Computed values

1. zirconium impurity at the CSL Σ7 (21-30)[0001] symmetric tilt boundary in close-packed hexagonal ruthenium, substituting for Ru 2.3 Å from the boundary plane, one solute atom per 0.61 nm²: r²SCAN (remark: this method missed its lab check) segregation energy from substitutional solution in bulk ruthenium (negative when the solute is bound) -0.99 eV